Simulation summary

Be3Mn4Ge3O12Se (P-43n) / r2SCAN+U and HSE06 / high-frequency dielectric constant: 3.19 / ionic permittivity: 3.78 / refraction index: 1.78 / birefringence: 0.000 / reflectance R (hν < Eg): 0.079 / high-frequency polarizability α∞: 31.1 Å³ per formula unit